Computed values

At the r²SCAN+rVV10 level, a slab of Pca2_1 Hf0.5Zr0.5O2(111) in contact on both sides with the (111) surface of short-circuited rhodium electrodes (6 cation planes thick, ordered alloy, fcc Rh strained to fit the film, abrupt single-domain model, polarization counted from cubic fluorite, with 1/2 F added for each outermost cation at its top interface, polarized toward the top interface, at the interface that the polarization points away from) (remark: not checked against measurements; the film became distorted at an interface) shows an areal density of contacts from the film's Hf to the electrode's Rh of 15.5 per nm², a shortest length of contacts from the film's Hf to the electrode's Rh of 2.95 Å and a mean length of contacts from the film's Hf to the electrode's Rh of 3.40 Å.